First-principles data

beta-TaNO in P21/c, Y substituting for Ta, 1 in 8 by r²SCAN → computed largest gap near EF 1.885 eV, computed HOMO-LUMO gap 1.885 eV [measured: undoped TaNO (P21/c): band gap = 2.4 eV]
AgCu6 in Immm by HSE06 → D(E) averaged from about 0.2 eV below to about 0.2 eV above EF 0.247 states/eV per atom
V4Mn7NiGa4 in P-43m by SevenNet-0 (machine-learned potential) → E_f -0.26 eV atom⁻¹
YSc2Rh3 in P4/mmm, neutral Sc on the Y site, 24 atoms per supercell, pure elements as reference by PBEsol → energy of formation -0.36 eV
Ba4BiSe2 in I41/amd, neutral interstitial Bi, 28 atoms per supercell by BEEF-vdW → D(E) averaged from about 0.4 eV below to about 0.4 eV above EF 0.471 states/eV per atom
Sr2CaZn3Sn4 in C222, Sr-site La, 1/6 substitution by PET-OMat-S (machine-learned potential) → substitution energy E_sub -0.17 eV
Tl2Pt2O7 in Fd-3m, Tl-site Cd, 1/8 substitution by PBEsol → substitution energy E_sub -0.05 eV
RbTl3La2In2O8 in C2/m by r²SCAN → volume per atom 17.5 Å³/atom
Ca2Pt7ZnP3 in I-4m2, Pt-site Au (site 1 of 4), 1/14 substitution by r²SCAN → D(E) averaged from about 0.4 eV below to about 0.4 eV above EF 0.302 states/eV per atom
FePt3Ni4(010) in Immm, slab thickness = 9.4 Å by HSE06 → total magnetic moment per atom 1.03 μB/atom
Sc5Ru4Pt in P4/mmm, (101) surface, 12.5 Å film by PBEsol → E_vac − EF 3.52 eV
RbNiInCl6 in P312 by r²SCAN → maximum spin magnetic moment on a single atom 1.624 Bohr magnetons
burnt lime (CaO), Ca-site Te, 1/16 substitution by HSE06 (remark: doubtful: the run may have ended in a false, metastable or unconverged electronic or spin state) → average distance from the dopant site to its 6 nearest neighbors 2.544 Å, relative change in volume per atom 2.512 %
LaNi2GeSb(110) in P4/nmm, slab thickness = 4.3 Å by TM → computed band-gap energy 0.00 eV
Mg9In2Al in P4/mmm, Mg-site Cd (site 1 of 4), 1/36 substitution by r²SCAN → substitution energy E_sub -0.07 eV
Ca2Pd3Zn in R-3m, Ca-site Sr, 1/8 substitution by BLYP → D(E) averaged from about 0.4 eV below to about 0.4 eV above EF 0.345 states/eV per atom